Formula	Symmetry	System	Method	Calculated E$_{gap}$ [eV]
LaPd$_2$SbP (1 0 0)	P4/nmm	8.9 Å film	hybrid DFT (HSE06)	0.0